Calculated properties

[r²SCAN] trigonal Cs2Pd3Ir6Te12 [No. 162]: mass per unit volume = 8.68 g/cm^3, E_hull (compound itself excluded from the hull) = 115 meV/atom, energy of cohesion = 4.01 eV atom⁻¹, density of states at the Fermi energy = 0.68 per eV per atom